When an In atom (bonded to 5 O; 2.69 Å from the defect) at interstitial H (charge +1; as a hydroxyl; nearest metals In at 2.5 Å, In at 2.6 Å, In at 2.7 Å, In at 2.8 Å and Zn at 2.9 Å) in In-Zn-O in the amorphous phase (In:Zn at. ratio 5:1) is calculated with HSE06 on r2SCAN geometries (remark: such values missed their lab check, which had only other elements; a learned potential made the glass), the ¹¹⁵In quadrupolar coupling constant C_Q is -293 MHz.
We ran LC-ωPBE-D3(BJ)/SMD//B3LYP-D4 on the SiH₂-Si + NH₂O⁻ reaction in water (Si–Si cleavage, (100)-like edge of the H-capped Si10 cage) (3 extra explicit H2O, [etchant] = 1 M, associative pathway) (remark: this method missed its lab check; the change with temperature is unreliable) and found that its log10 of the Eyring rate constant per bond (s⁻¹) at 80 °C and 1 M etchant is 0.9.
When RP-phase Sr₅Ti₄O₁₃ co-doped with 1 La at the Sr site and 1 Sc at the Ti site per 2 f.u. (relaxed to zero stress, lowest-energy configuration sampled, SG P1) is calculated with r2SCAN+rVV10 (remark: not checked against measurements), the theoretical bandgap energy is 2.29 eV.
When gaseous TeH(NHtBu)⁺ (doublet, cation of: (tert-butylamido)hydridotellurium) is calculated with ωB97X-D3(BJ) (remark: the ion is at best metastable), the Te–H distance (center to ligand) is 1.657 Å, the R_Te–N is 1.938 Å and the hydrogen–tellurium–nitrogen angle is 92 deg.
When the complex formed by N on the B site and O on the N site (N_B–O_N) in h-boron nitride (at the measured lattice, charge 0, spin 1/2, about Cs symmetry, nucleus: O with 2 B at 1.37 Å, part of the defect, 2.3 Å from the atom with the most spin) is calculated with hybrid DFT (HSE06), the atomic p spin population ρp (PAW sphere) is 0.017 electrons.
When a surface Ge atom (bonded to 4 Ge, and to Zr of the adsorbate; 1.7 Å below the adsorbate-free surface's top heavy atom) beside the adsorbed product of the step Zr(NMe2)4 → Zr(NMe2)3* + NMe2* on bare Ge(100), with buckled dimers (p(2×2)) (coverage 0.78 per nm²) is calculated with r2SCAN ΔSCF on r2SCAN+rVV10 geometries (remark: its lab check passed, but had no case like this; a 3p hole stands in for the 3d one; the product may have lower forms), the Ge 3d5/2 BE (vs. E_vac of the adsorbate-free surface, one-point calibration to experiment) is 33.76 eV, the Ge 3d5/2 BE shift from the substrate signal is -0.04 eV, the Ge 3d5/2 initial-state shift vs. the substrate line is -0.06 eV and the Ge 3d5/2 XPS shift due to final-state effects, measured from the substrate's own peak is 0.02 eV.
We ran HSE06 on r2SCAN geometries on a Ga atom (bonded to 6 O; 3.61 Å from the defect) at interstitial H (charge -1; as a hydroxyl; nearest metals Ga at 2.5 Å, Ga at 2.6 Å, In at 2.8 Å, Ga at 2.8 Å and Ga at 3.6 Å) in In-Ga-Zn oxide (amorphous, 1:4:1 metal atomic ratio) (remark: such values missed their lab check; a learned potential made the glass; metals trap two of the electrons, and in HSE06 such forms are almost never as stable as charge +1) and found that its ⁷¹Ga quadrupole coupling constant (C_Q) is -23.3 MHz.
We ran DFT (r2SCAN) on Ni at the Σ7 (321)[-111] symmetric tilt grain boundary in fcc Cu (1.05 solute atoms per nm²) (remark: this method missed its lab check; the solute's site lies off the boundary plane) and found that its impurity segregation energy at its preferred segregation site, relative to its preferred site in bulk copper (negative if bound) is 0.01 eV.
We ran r2SCAN+rVV10 on the reaction O-H* + BCl3 + NH3 → O-BCl2* + NH3·HCl (first ligand exchange) on hydroxylated α-cristobalite SiO₂(101) (single silanols, 4.9 OH/nm²) (cell area 1.63 nm²) (remark: the saddle covers only a later part of the step) and found that its change in outward dipole moment per cell from the initial surface to the transition state is -0.12 e Å.
We ran r2SCAN-D4/SMD//B3LYP-D4 on rupture of the Si-O bond between SiF₃ and OAl(OH)₃ in the monoanionic Al silicate cluster by the OH⁻ anion in water (3 extra explicit H2O, [etchant] = 1 M, associative pathway) (remark: this method missed its lab check; continuum solvation is poor at so high a charge; includes the metal's uptake of water; the metal may hold too few waters; forms with a further bridge, which can be much lower, were left out) and found that its Gibbs free energy of the fourth intermediate (adduct) relative to the separated reactants at 25 °C is 9.5 kJ/mol, its free energy of intermediate 5 (adduct) at 25 °C with respect to the separated reactants is -7.9 kJ/mol, its free-energy change at 25 °C on going from the separated reactants to the sixth transition state (cleavage of the Si-O bond) is 6.9 kJ/mol and its ΔG of the product complex vs. separated reactants (25 °C) is -30.3 kJ/mol.
We ran hybrid DFT (HSE06) on H on the Se site (H_Se) in MgZn₃Se₄ in P-43m (ordered compound, μi set to the pure elements) (remark: not checked against measurements) and found that its defect formation enthalpy with the Fermi energy at midgap is 2.71 eV, its most stable charge state with the Fermi level at midgap is 1 e, its formation energy in the +1 charge state with the Fermi level at the valence band maximum is 1.39 eV and its formation energy in the -1 charge state with the Fermi level at the valence band maximum is 5.86 eV.
We ran DFT (r2SCAN) on B on C's site next to a vacancy of Si in 4H-SiC in P63mc (on the hexagonal site of C and the hexagonal site of Si, net spin 0 μB at charge +1 and 1 μB at charge 0) (remark: one charge is never the lowest (negative U); the same atoms are lower as another defect; the spin is unsure; it has rearranged away from the named sites; such values missed their lab check) and found that its FWHM at 0 K of the luminescence from hole capture by a centre of charge 0 is 0.39 eV.
When a single Ta adatom on W(110) under 1.5% of biaxial tension is calculated with DFT (PBEsol) (remark: not checked against measurements), the adatom migration barrier for hopping in the most favorable direction is 0.779 eV.
When Nb on Zr's site next to interstitial H in monoclinic ZrO2 in P21/c (charge -1, spin 1/2, about C1 symmetry, nucleus: Zr with 7 O at 2.07 to 2.27 Å, 3.53 Å from the atom with the most spin) is calculated with r2SCAN on HSE06 geometries, the N↑ − N↓ in the atom's Voronoi cell is 0.006 electrons.
We ran optB88-vdW//rev-vdW-DF2 on SiH₃CH₃* → CH₃* + SiH₃* on the (111) face of NiSi, Ni/Si-terminated, with 1.3 iPr-amd nm⁻² preadsorbed (1.54 nm² cell, iPr-amd: N,N'-diisopropylacetamidinate) (remark: the same calculation in rev-vdW-DF2 missed its lab check on clean surfaces' barriers; the clean surface was searched harder than the layer; only an estimate, as no saddle converged; the clean surface's cell may differ in width; it binds differently on the clean surface) and found that its ΔETS relative to the clean surface (gas-phase reference for both) is -0.13 eV.
When a wurtzite AlN(0001) capacitor with short-circuited Pt(111) electrodes (8 cation planes thick, fcc Pt strained to fit the film, abrupt single-domain model, with 2/3 N added for each outermost cation at its top interface, polarized away from the top interface) is calculated with r2SCAN+rVV10 (remark: not checked against measurements; an electrode reconstructed; an electrode reconstructed in the reference capacitor), the top-interface n-type SBH change from its stoichiometric value is 0.27 eV.